Relaxed structures from a DFT study of randomly placed Mo atoms on Ti sites in TiSi2 (Fddd); 6.2 per 100 lattice sites, or 19% of the Ti sites

They can include metastable forms, forms that only their symmetry keeps from distorting, and reference structures, such as a clean host or a free molecule. Many lattices were held, and may come from another functional. Learned potentials proposed many of the starting structures, and made any amorphous part.

A periodic cell (13 Mo, 140 Si and 57 Ti atoms), relaxed in PBEsol with the lattice free:
210
Lattice="-4.7274 -12.2323 4.2531 4.7295 4.0722 12.7466 -11.823 8.1539 4.2455" pbc="T T T"
Si -1.18 -3.356 2.136
Mo -3.561 -2.032 2.129
Si -1.177 -0.698 2.122
Si -3.543 0.712 2.126
Ti -4.699 -8.154 4.249
Si -2.351 -6.832 4.243
Ti -7.083 -4.077 4.25
Si -4.746 -2.782 4.243
Si -7.082 -1.301 4.24
Si -2.357 -1.301 4.244
Ti -4.734 -0.004 4.243
Si -9.464 2.767 4.245
Si -9.463 5.406 4.245
Si -4.722 -10.912 4.263
Si -4.715 -5.4 4.252
Ti -2.361 -4.088 4.255
Ti -0.004 -0.003 4.261
Si -7.109 1.34 4.25
Si -2.36 1.294 4.261
Si -4.734 2.77 4.256
Ti -7.085 4.074 4.254
Ti -5.9 -10.183 6.393
Si -8.266 -8.858 6.382
Si -3.54 -8.904 6.38
Si -5.891 -7.452 6.36
Si -10.636 -7.439 6.369
Ti -8.258 -6.118 6.374
Ti -3.528 -6.126 6.36
Si -10.641 -4.813 6.369
Si -5.911 -4.821 6.368
Si -1.175 -4.804 6.38
Si -3.54 -3.351 6.371
Si -8.256 -3.337 6.362
Ti -10.633 -2.023 6.357
Ti -5.917 -2.041 6.36
Ti -1.197 -2.049 6.384
Si -12.998 -0.761 6.371
Si -8.296 -0.744 6.368
Si -3.563 -0.713 6.365
Si -10.636 0.746 6.375
Si -5.921 0.73 6.363
Si -1.177 0.7 6.389
Ti -8.283 2.034 6.377
Mo -3.551 2.034 6.39
Ti 1.182 2.023 6.387
Ti -13.01 2.066 6.369
Si -1.179 3.348 6.366
Si -10.646 3.371 6.365
Si -5.927 3.364 6.384
Si -8.287 4.785 6.371
Si -3.546 4.773 6.377
Ti -10.646 6.113 6.375
Ti -5.9 6.104 6.376
Si -4.717 -9.509 8.515
Mo -2.356 -8.156 8.501
Ti -7.079 -8.147 8.5
Si -9.45 -6.831 8.491
Si -4.723 -6.826 8.484
Si -11.821 -5.426 8.503
Si -7.088 -5.414 8.494
Si -2.353 -5.408 8.496
Ti -14.177 -4.072 8.502
Mo -9.436 -4.077 8.494
Mo -4.732 -4.082 8.497
Ti -0.007 -4.077 8.507
Si -11.816 -2.757 8.483
Si -7.086 -2.748 8.488
Si -2.367 -2.749 8.508
Si -14.178 -1.334 8.509
Si -9.461 -1.339 8.492
Si -4.729 -1.33 8.488
Si -0.005 -1.337 8.498
Mo -11.807 -0.009 8.495
Mo -7.096 -0.001 8.489
Ti -2.388 -0.012 8.503
Si -9.458 1.334 8.498
Si -4.742 1.313 8.51
Si -0.017 1.329 8.51
Si -11.815 2.743 8.498
Si -7.096 2.742 8.498
Si 2.36 2.742 8.496
Si -2.362 2.768 8.511
Ti -9.456 4.067 8.499
Ti -4.729 4.076 8.509
Mo 0.002 4.069 8.485
Si -11.823 5.422 8.504
Si -7.087 5.385 8.508
Si -2.374 5.395 8.493
Si -9.472 6.837 8.501
Si -3.536 -7.378 10.621
Ti -5.892 -6.12 10.613
Ti -1.19 -6.104 10.626
Si -3.545 -4.851 10.618
Si -12.995 -4.799 10.623
Si -8.26 -4.81 10.622
Si -15.36 -3.366 10.631
Si -10.642 -3.351 10.614
Si -5.923 -3.345 10.615
Si -1.175 -3.34 10.628
Ti -12.987 -2.066 10.617
Ti -8.271 -2.044 10.613
Ti -3.558 -2.023 10.615
Ti 1.169 -2.038 10.62
Si -10.621 -0.744 10.62
Si -5.908 -0.742 10.616
Si -1.191 -0.719 10.622
Si -8.285 0.726 10.621
Si -3.554 0.71 10.627
Si 1.164 0.716 10.639
Si -12.997 0.759 10.616
Ti -10.639 2.026 10.625
Ti -5.915 2.043 10.626
Ti -1.189 2.034 10.631
Si 1.188 3.338 10.621
Si -8.272 3.367 10.633
Si -3.547 3.371 10.631
Si -10.651 4.771 10.624
Si -5.906 4.788 10.64
Si -1.184 4.82 10.62
Mo -8.281 6.112 10.625
Ti -3.541 6.111 10.618
Si -10.651 7.437 10.627
Si -5.908 7.447 10.612
Si -8.279 8.863 10.618
Si -2.36 -6.83 12.749
Ti -11.822 -4.083 12.74
Ti -7.083 -4.095 12.741
Mo -2.356 -4.093 12.743
Si -14.182 -2.759 12.747
Si -9.445 -2.764 12.742
Si -4.726 -2.758 12.738
Si 0.004 -2.74 12.744
Si -11.816 -1.332 12.737
Si -7.099 -1.335 12.744
Si -2.369 -1.339 12.741
Ti -9.456 -0.004 12.745
Ti -4.721 -0.014 12.739
Si -11.815 1.319 12.75
Si -7.085 1.321 12.747
Ti -2.365 4.066 12.745
Ti 2.357 4.073 12.741
Si -9.479 5.375 12.747
Si -4.727 5.413 12.747
Si 0.008 5.405 12.745
Si -7.088 6.841 12.745
Ti -9.473 8.166 12.746
Ti -4.74 8.151 12.738
Si -9.466 -5.412 12.756
Si -4.737 -5.411 12.751
Si 0.007 -5.414 12.755
Ti -0.011 -0.013 12.754
Si -2.354 1.301 12.756
Si 2.367 1.304 12.758
Si -9.45 2.756 12.755
Si -4.743 2.768 12.76
Si -0.019 2.767 12.75
Ti -7.098 4.066 12.761
Si -2.365 6.824 12.751
Si -7.097 9.477 12.752
Si -1.188 -7.415 14.881
Ti -3.532 -6.117 14.879
Si -5.905 -4.792 14.882
Si -1.16 -4.81 14.882
Si -8.269 -3.378 14.867
Si -3.544 -3.353 14.869
Si 1.178 -3.343 14.87
Ti -10.658 -2.043 14.863
Ti -5.897 -2.05 14.862
Ti -1.171 -2.035 14.864
Si -13.015 -0.77 14.868
Si -8.281 -0.721 14.867
Si -3.538 -0.723 14.874
Si 1.191 -0.705 14.872
Si -10.632 0.729 14.873
Si -5.916 0.689 14.858
Si -1.187 0.7 14.873
Ti -8.282 2.024 14.876
Mo -3.54 2.036 14.87
Si -10.656 3.336 14.871
Si -5.919 3.371 14.882
Si -1.186 3.374 14.867
Si -8.272 4.816 14.878
Si -3.556 4.783 14.869
Ti -5.922 6.105 14.875
Ti -1.179 6.105 14.879
Si -8.291 7.44 14.865
Si -3.552 7.465 14.87
Si -5.919 8.867 14.877
Ti -8.291 10.202 14.869
Si -2.349 -5.404 17.008
Ti -4.709 -4.087 16.997
Si -7.09 -2.752 16.992
Si -2.343 -2.76 16.988
Si -9.452 -1.349 16.986
Si -4.712 -1.335 16.997
Mo -11.839 0.005 16.992
Ti -7.09 0.006 16.985
Si -9.453 1.327 17.001
Si -4.738 1.283 16.982
Si -7.081 2.741 16.986
Mo -9.467 4.071 16.999
Ti -4.732 4.075 17.001
Si -7.097 5.418 17.002
Si -9.47 6.832 16.983
Ti -7.116 8.154 17.001
Si -7.102 10.897 16.993
Ti -8.273 -2.023 19.119
Si -10.633 -0.733 19.117
Si -8.271 0.706 19.115
Ti -10.634 2.05 19.132

A periodic cell (13 Mo, 140 Si and 57 Ti atoms), relaxed in PBEsol with the lattice free:
210
Lattice="-11.8166 -4.0749 -0.0023 2.369 -12.2367 8.4967 -2.364 8.1594 12.746" pbc="T T T"
Ti -10.633 -6.119 2.125
Si -8.256 -4.813 2.102
Si -5.908 -3.375 2.109
Si -1.191 -3.373 2.113
Si -10.644 -3.324 2.114
Ti -8.274 -2.022 2.113
Ti -3.541 -2.032 2.127
Si -5.906 -0.696 2.134
Si -1.178 -0.698 2.136
Si -7.079 -6.861 4.249
Si -2.376 -6.826 4.232
Si -9.465 -5.387 4.242
Si -4.727 -5.405 4.233
Si 0.005 -5.417 4.241
Ti -7.099 -4.065 4.236
Ti -2.353 -4.082 4.241
Si -4.717 -2.751 4.244
Si 0.01 -2.777 4.244
Si -9.44 -2.739 4.238
Si -11.828 -1.332 4.245
Si -7.072 -1.331 4.249
Si -2.359 1.327 4.244
Ti -9.449 -8.16 4.266
Ti -4.734 -8.156 4.256
Ti -11.809 -4.08 4.253
Si -2.378 -1.306 4.261
Ti -4.73 -0.005 4.265
Si -8.274 -11.531 6.355
Ti -10.621 -10.178 6.371
Mo -5.911 -10.205 6.367
Ti -1.186 -10.188 6.388
Si -8.266 -8.876 6.377
Si -3.532 -8.853 6.363
Si 1.19 -8.883 6.371
Si -10.631 -7.417 6.358
Si -5.902 -7.423 6.38
Si -1.186 -7.417 6.36
Mo -8.288 -6.11 6.377
Ti -3.543 -6.117 6.369
Si -10.628 -4.778 6.374
Si -5.899 -4.777 6.355
Si -1.187 -4.816 6.381
Si -8.262 -3.36 6.378
Si -3.543 -3.384 6.359
Ti -10.63 -2.048 6.372
Ti -5.9 -2.042 6.368
Mo -1.154 -2.033 6.366
Si -8.257 -0.731 6.371
Si -3.543 -0.702 6.392
Si -10.639 0.724 6.387
Si -5.904 0.705 6.383
Si -1.186 0.704 6.374
Ti -3.541 2.033 6.363
Si -1.179 3.377 6.372
Si -9.461 -14.974 8.49
Si -7.086 -13.57 8.479
Si -2.36 -13.571 8.499
Ti -4.736 -12.255 8.504
Ti -9.441 -12.212 8.485
Ti 0.001 -12.224 8.515
Si -7.088 -10.922 8.493
Si -2.359 -10.933 8.517
Si -9.439 -9.497 8.494
Si -0.01 -9.488 8.501
Si -4.723 -9.435 8.482
Mo -7.097 -8.155 8.525
Ti -2.376 -8.157 8.491
Si -9.449 -6.856 8.494
Si -4.719 -6.822 8.501
Si 0.004 -6.818 8.484
Si -7.075 -5.383 8.485
Si -2.364 -5.408 8.499
Si -11.806 -5.341 8.496
Ti -9.457 -4.075 8.494
Ti -4.715 -4.092 8.488
Mo 0.033 -4.096 8.486
Si -11.817 -2.755 8.509
Si -2.368 -2.762 8.479
Si -7.08 -2.747 8.496
Si -9.457 -1.331 8.501
Si -4.722 -1.339 8.504
Ti -11.826 -0.007 8.501
Ti -7.087 0 8.497
Ti -2.339 0.004 8.51
Si -9.446 1.335 8.5
Si -4.721 1.338 8.499
Si -7.091 2.748 8.496
Si -2.372 2.761 8.495
Ti -4.72 4.09 8.49
Si -8.281 -12.98 10.618
Si -5.908 -11.498 10.62
Si -1.173 -11.53 10.642
Ti -8.264 -10.175 10.618
Mo -3.577 -10.195 10.62
Ti 1.186 -10.187 10.616
Si -10.614 -8.882 10.615
Si -5.905 -8.898 10.636
Si -1.182 -8.86 10.61
Si 1.182 -7.455 10.618
Si -8.271 -7.41 10.636
Si -3.549 -7.45 10.628
Mo -10.612 -6.127 10.606
Ti -5.91 -6.124 10.626
Ti -1.171 -6.127 10.615
Si -8.262 -4.772 10.612
Si -3.539 -4.777 10.633
Si -5.886 -3.362 10.622
Si -10.628 -3.336 10.628
Si -1.177 -3.343 10.604
Ti -8.277 -2.055 10.618
Ti -3.507 -2.035 10.617
Si -10.632 -0.712 10.622
Si -5.896 -0.699 10.623
Si -1.184 -0.727 10.632
Si -12.99 0.72 10.62
Si -8.269 0.697 10.624
Si -3.546 0.709 10.618
Ti -10.649 2.035 10.611
Ti -5.906 2.046 10.616
Ti -1.182 2.054 10.625
Si -8.28 3.379 10.613
Si -3.548 3.387 10.62
Si -5.921 4.787 10.611
Mo -3.534 6.14 10.625
Mo -7.091 -12.226 12.746
Si -9.449 -10.939 12.735
Si -2.351 -9.466 12.739
Ti -9.447 -8.167 12.739
Ti 0.005 -8.168 12.733
Si -9.437 -5.376 12.734
Si -0.004 -5.384 12.75
Ti -7.092 -4.079 12.739
Ti -2.326 -4.08 12.747
Si 0.018 -2.795 12.733
Si -4.719 -2.746 12.741
Si -7.078 -1.329 12.742
Ti -4.712 0.01 12.747
Si -7.09 1.335 12.743
Si -2.37 1.336 12.74
Si -11.822 1.352 12.745
Si -9.445 2.736 12.726
Si -4.729 2.758 12.742
Mo -11.836 4.08 12.735
Ti -7.094 4.088 12.734
Ti -2.361 4.081 12.748
Si -9.45 5.407 12.743
Si -4.745 5.387 12.737
Si -4.72 -10.929 12.767
Si -7.099 -9.502 12.753
Ti -4.731 -8.153 12.753
Si -7.071 -6.809 12.76
Si -2.361 -6.826 12.75
Si -4.718 -5.402 12.761
Mo -11.814 -4.076 12.751
Si -9.444 -2.733 12.755
Si -11.815 -1.342 12.75
Si -2.353 -1.342 12.758
Ti -9.461 0.004 12.752
Si -2.367 6.851 12.76
Mo -10.622 -10.204 14.859
Ti -5.911 -10.19 14.87
Si -8.255 -8.863 14.868
Si -3.554 -8.863 14.873
Si -10.627 -7.452 14.86
Si -1.182 -7.454 14.859
Si -5.903 -7.437 14.886
Ti -8.287 -6.126 14.855
Ti -3.532 -6.122 14.878
Si -10.63 -4.813 14.861
Si -5.903 -4.777 14.871
Si -1.179 -4.796 14.882
Si -8.273 -3.371 14.867
Si -3.54 -3.366 14.87
Ti -1.169 -2.062 14.868
Ti -10.641 -2.045 14.872
Ti -5.9 -2.026 14.874
Si -12.991 -0.718 14.874
Si -8.257 -0.698 14.868
Si -3.549 -0.735 14.874
Si -10.647 0.724 14.881
Si -5.908 0.711 14.864
Si -1.184 0.772 14.865
Ti -3.535 2.037 14.862
Ti -8.281 2.055 14.861
Si -5.91 3.373 14.855
Si -9.444 -9.46 16.986
Ti -7.099 -8.161 16.995
Si 0.006 -6.888 16.992
Si -9.457 -6.832 16.987
Si -4.723 -6.808 17
Si -11.823 -5.401 16.978
Si -7.093 -5.406 16.981
Si -2.369 -5.386 17.006
Ti -9.458 -4.066 16.986
Ti -4.723 -4.067 17.012
Ti -0.003 -4.054 16.995
Si -7.079 -2.775 16.995
Si -11.8 -2.74 16.989
Si -2.367 -2.745 17.001
Si -9.455 -1.279 16.991
Si -4.734 -1.339 17.002
Mo -2.354 0.001 16.996
Si -10.649 -8.872 19.103
Si -8.263 -7.42 19.117
Ti -10.644 -6.099 19.098
Ti -5.915 -6.109 19.122
Si -8.272 -4.786 19.1
Si -3.55 -4.781 19.137
Si -5.913 -3.374 19.131
Si -1.19 -3.362 19.127

A periodic cell (13 Mo, 140 Si and 57 Ti atoms), relaxed in PBEsol with the lattice free:
210
Lattice="-11.8212 -0.0005 -4.2518 -2.3632 -12.235 8.4993 -2.363 8.1597 12.7534" pbc="T T T"
Mo -10.637 -2.034 -2.117
Si -8.263 -0.703 -2.131
Si -10.626 0.704 -2.136
Si -11.833 -5.373 0.001
Ti -9.467 -4.076 0.003
Si -11.819 -2.813 0.001
Si -7.091 -2.731 -0.001
Si -9.443 -1.297 -0.005
Si -4.723 -1.322 0.006
Ti -11.813 0.017 -0.001
Ti -7.087 0.008 -0.009
Ti -2.352 -0.013 0.011
Si -9.449 1.324 -0.011
Si -13.01 -7.455 2.106
Mo -10.643 -6.109 2.129
Si -13.001 -4.782 2.133
Si -8.26 -4.785 2.121
Si -10.629 -3.371 2.127
Si -5.908 -3.357 2.124
Mo -12.996 -2.04 2.133
Ti -8.284 -2.044 2.117
Ti -3.533 -2.042 2.129
Si -10.638 -0.703 2.115
Si -5.91 -0.704 2.123
Si -1.171 -0.703 2.137
Si -13.011 0.712 2.124
Si -8.267 0.705 2.119
Si -3.535 0.714 2.128
Ti -10.646 2.033 2.118
Ti -5.908 2.056 2.134
Si -13.008 3.346 2.119
Si -11.818 -9.481 4.236
Si -11.816 -6.893 4.244
Si -4.733 -5.412 4.248
Ti -7.107 -4.085 4.246
Si -9.461 -2.744 4.249
Si -4.727 -2.743 4.245
Si -7.086 -1.332 4.236
Ti -9.478 0.01 4.239
Ti -4.714 -0.004 4.249
Si -2.353 1.325 4.245
Si -9.452 2.741 4.246
Mo -11.813 4.101 4.238
Ti -9.456 -8.173 4.266
Si -7.087 -6.852 4.26
Si -9.462 -5.356 4.251
Ti -11.82 -4.069 4.262
Ti -2.348 -4.079 4.254
Si -11.82 -1.291 4.252
Si -2.363 -1.31 4.259
Si -11.816 1.299 4.254
Si -7.091 1.322 4.251
Si -4.715 2.74 4.261
Ti -7.102 4.084 4.265
Si -8.265 -11.537 6.368
Ti -10.626 -10.185 6.364
Mo -5.909 -10.193 6.384
Si -13.002 -8.86 6.359
Si -8.268 -8.866 6.392
Si -3.539 -8.867 6.363
Si -5.907 -7.455 6.387
Si -10.641 -7.449 6.372
Mo -12.984 -6.113 6.367
Mo -8.293 -6.115 6.385
Ti -3.545 -6.123 6.369
Si -10.64 -4.789 6.371
Si -5.905 -4.78 6.367
Si -13.016 -3.366 6.375
Si -8.277 -3.361 6.371
Si -3.557 -3.37 6.368
Ti -10.651 -2.05 6.379
Ti -5.915 -2.035 6.371
Si -13.013 -0.695 6.378
Si -8.274 -0.701 6.355
Si -3.554 -0.713 6.374
Si -10.638 0.709 6.38
Si -5.912 0.713 6.359
Mo -13.023 2.04 6.37
Ti -8.279 2.047 6.377
Ti -3.533 2.037 6.387
Si -10.629 3.344 6.373
Si -5.908 3.343 6.384
Si -13.007 4.815 6.372
Si -8.276 4.793 6.388
Ti -10.639 6.128 6.391
Si -7.096 -10.932 8.508
Si -2.356 -10.905 8.487
Si -14.168 -9.476 8.489
Si -9.451 -9.49 8.505
Si -4.713 -9.47 8.502
Ti -11.809 -8.166 8.493
Ti -2.356 -8.154 8.481
Ti -7.098 -8.143 8.526
Si -14.192 -6.853 8.488
Si -9.463 -6.891 8.509
Si -4.728 -6.815 8.506
Si -7.091 -5.379 8.493
Si -2.371 -5.385 8.505
Si -11.822 -5.345 8.496
Ti -14.174 -4.072 8.51
Ti -9.467 -4.077 8.487
Ti -4.733 -4.078 8.5
Si -11.827 -2.755 8.505
Si -7.092 -2.781 8.497
Si -2.38 -2.777 8.5
Si -14.198 -1.331 8.507
Si -9.468 -1.296 8.489
Si -4.737 -1.346 8.491
Ti -11.826 -0.01 8.505
Ti -7.096 -0.002 8.487
Ti -2.374 0.008 8.505
Si -14.207 1.294 8.498
Si -9.458 1.325 8.501
Si -4.727 1.312 8.499
Si -11.821 2.775 8.497
Si -7.113 2.768 8.505
Si -2.365 2.764 8.493
Ti -14.182 4.07 8.494
Ti -9.461 4.069 8.505
Mo -4.706 4.076 8.501
Si -11.812 5.365 8.516
Si -7.093 5.405 8.495
Si -2.359 5.419 8.497
Si -9.462 6.817 8.51
Si -14.182 6.857 8.515
Ti -3.528 -10.198 10.62
Si -10.642 -8.863 10.632
Si -5.903 -8.87 10.635
Si -8.271 -7.456 10.646
Si -12.987 -7.423 10.61
Si -3.548 -7.45 10.614
Mo -10.656 -6.125 10.622
Ti -5.919 -6.112 10.629
Si -13.026 -4.811 10.633
Si -8.284 -4.767 10.613
Si -3.552 -4.78 10.634
Si -5.904 -3.367 10.63
Si -10.648 -3.343 10.623
Ti -12.998 -2.03 10.624
Mo -8.297 -2.047 10.619
Ti -3.557 -2.025 10.626
Si -10.647 -0.708 10.634
Si -5.917 -0.708 10.619
Si -13.007 0.715 10.624
Si -8.283 0.7 10.626
Si -3.558 0.703 10.63
Ti -10.639 2.039 10.632
Mo -5.905 2.033 10.628
Si -13.006 3.372 10.63
Si -8.278 3.384 10.631
Si -3.54 3.363 10.631
Si -10.625 4.792 10.631
Si -5.915 4.808 10.614
Ti -8.259 6.113 10.623
Ti -3.53 6.111 10.63
Si -5.898 7.455 10.638
Ti -4.712 -8.152 12.747
Si -9.442 -5.375 12.738
Ti -7.111 -4.086 12.744
Si -14.191 -2.74 12.739
Si -11.817 -1.33 12.75
Si -7.084 -1.296 12.744
Ti -14.177 -0.011 12.74
Ti -4.743 0 12.736
Ti -7.085 4.083 12.748
Si -11.818 -6.843 12.76
Si -7.092 -6.829 12.754
Si -14.18 -5.418 12.757
Si -4.722 -5.41 12.753
Mo -11.808 -4.073 12.752
Si -9.46 -2.759 12.762
Si -4.735 -2.742 12.755
Ti -9.457 0.013 12.762
Si -11.812 1.315 12.762
Si -7.113 1.296 12.756
Si -9.457 2.746 12.757
Si -4.724 2.771 12.755
Si -4.717 5.409 12.759
Si -5.885 -7.417 14.871
Ti -8.275 -6.118 14.869
Ti -3.527 -6.114 14.881
Si -15.348 -4.785 14.882
Si -10.633 -4.817 14.877
Si -5.911 -4.784 14.875
Si -8.278 -3.363 14.877
Si -3.554 -3.365 14.881
Si -13.002 -3.334 14.867
Ti -15.359 -2.039 14.859
Ti -10.64 -2.034 14.881
Ti -5.92 -2.043 14.876
Si -12.995 -0.701 14.881
Si -8.272 -0.709 14.882
Si -3.557 -0.706 14.865
Si -10.642 0.722 14.896
Si -5.904 0.721 14.869
Ti -3.54 2.047 14.87
Ti -8.283 2.054 14.881
Si -5.921 3.369 14.883
Si -3.554 4.795 14.879
Si -7.092 -5.407 16.998
Ti -14.171 -4.081 16.991
Ti -9.446 -4.086 16.997
Ti -4.723 -4.087 17.011
Si -11.8 -2.75 17
Si -7.079 -2.771 17.014
Si -9.463 -1.298 17.016
Si -4.737 -1.336 16.994
Ti -7.103 0.007 17.005
Si -4.724 1.338 16.99
Si -5.899 -3.375 19.133
